Calculated properties

Crystal	System	Theory	Mean d_O-Cu to the surface prior to the kick [Å]	Bader partial charge on the recoil oxygen atom before it is kicked [e]	Mean Bader charge on the bonded Cu neighbors before the kick [e]
bare Cu₂O(111) surface	recoil ejection of O from the surface, kick along the outward normal to the O atom, which has 4 O-Cu bonds to the surface and lies 1.14 Å below the highest atom, 1.24 nm² cell at 0 K	DFT-r2SCAN	1.85	-1.09	0.58